| Crystal | Space group | Case | Functional | Remark | Result |
|---|---|---|---|---|---|
| HfIr2In | I4/mmm | (100) surface, 4.3 Å film | optB88-vdW | doubtful | density of electronic states g(E) within roughly 0.2 eV on either side of the Fermi level 0.748 states/eV per atom |
| SrPt2Ge | P63/mmc | (10-10) surface, 11.3 Å film | WC | - | density of electronic states g(E) within roughly 0.2 eV on either side of the Fermi level 0.486 states/eV per atom |
| Ta3V | Fm-3m | (110) surface, 6.8 Å film | DFT (PBEsol) | - | density of electronic states g(E) within roughly 0.2 eV on either side of the Fermi level 1.408 states/eV per atom |
| WRh2Co | - | (100) film, about 8 Å thick ({0001} on the underlying hexagonal axes) | HSE06 hybrid DFT | - | density of electronic states g(E) within roughly 0.2 eV on either side of the Fermi level 0.346 states/eV per atom; DOS spin polarization near E$_{F}$ -20.72 %; maximum atom-resolved spin moment 2.012 μB |
| CaLaYAg | P4mm | (110) surface, 7.7 Å film | GAM | - | density of electronic states g(E) within roughly 0.2 eV on either side of the Fermi level 1.375 states/eV per atom |
| tetragonal Y-Hf-Ru compound YHf$_{4}$Ru$_{5}$ | P4/mmm | (110) facet, 9.1 Å thick film | HSE06 hybrid DFT | - | density of electronic states g(E) within roughly 0.2 eV on either side of the Fermi level 0.509 states/eV per atom |
| CaRh2GaSi | P4/nmm | (100) surface, 8.2 Å film | r2SCAN+SOC | - | density of electronic states g(E) within roughly 0.2 eV on either side of the Fermi level 0.387 states/eV per atom |
| cubic Rh-Ga compound Rh$_{3}$Ga | Pm$\bar{3}$m | - | OFR2 | - | density of electronic states g(E) within roughly 0.2 eV on either side of the Fermi level 1.123 states/eV per atom; average band velocity magnitude at E$_{F}$ 2.961 10⁵ m/s |
| hexagonal Nb-Co-Ni compound Nb$_{2}$CoNi$_{3}$ | P6$_{3}$/mmc | (10$\bar{1}$0) facet, 12.3 Å thick film | HSE06 hybrid DFT | - | density of electronic states g(E) within roughly 0.2 eV on either side of the Fermi level 0.433 states/eV per atom; DOS spin polarization near E$_{F}$ -7.40 %; maximum atom-resolved spin moment 2.040 μB |
| WPd4Au | Pmmm | (110) surface, 9.1 Å film | DFT (PBEsol) | - | density of electronic states g(E) within roughly 0.2 eV on either side of the Fermi level 0.615 states/eV per atom |
| ordered PdIn$_{0.5}$Al$_{0.5}$ | - | thin (110)-oriented layer, t ≈ 9 Å, outermost Al atoms replaced with Ga | WC | doubtful | density of electronic states g(E) within roughly 0.2 eV on either side of the Fermi level 0.352 states/eV per atom |
| monoclinic Zr-Pd-Au compound ZrPd$_{6}$Au$_{2}$ | C2/m | (100) facet, 8.4 Å thick film | BLYP | - | density of electronic states g(E) within roughly 0.2 eV on either side of the Fermi level 0.560 states/eV per atom |
| tetragonal Rh-Ga compound RhGa$_{4}$ | P$\bar{4}$2$_{1}$c | - | OFR2 | - | density of electronic states g(E) within roughly 0.2 eV on either side of the Fermi level 0.278 states/eV per atom |
| IrRhZnAl | F-43m | (110) surface, 6.3 Å film | r2SCAN+SOC | doubtful | density of electronic states g(E) within roughly 0.2 eV on either side of the Fermi level 0.542 states/eV per atom |
| trigonal hafnium titanium telluride (HfTi$_{2}$Te$_{6}$) | P$\bar{3}$1m | 2D form, 1-layer slab | HISS | doubtful | density of electronic states g(E) within roughly 0.2 eV on either side of the Fermi level 0.225 states/eV per atom |
| DyNi₂Si₂ | I4/mmm, #139 | - | MVS | - | density of electronic states g(E) within roughly 0.2 eV on either side of the Fermi level 0.690 states/eV per atom; DOS spin polarization near E$_{F}$ -21.62 %; maximum atom-resolved spin moment 5.068 μB |